Simulation summary

magnesium mercury selenide (MgHg4Se5) [I-4m2, #119] by r²SCAN+rVV10 (remark: may be too low, without LO-TO splitting) -> largest phonon frequency in the Brillouin zone 302 cm^-1
MgPSe2S [C2/m, #12], valence-band holes by r²SCAN + spin-orbit coupling -> thermoelectric power at 900 K and a carrier density of 1e+18 cm⁻³ 707 μV K⁻¹, thermoelectric power at 900 K and a carrier density of 1e+19 cm⁻³ 509 μV K⁻¹, thermoelectric power at 900 K and a carrier density of 1e+20 cm⁻³ 312 μV K⁻¹, thermoelectric power at 900 K and a carrier density of 1e+21 cm⁻³ 125 μV K⁻¹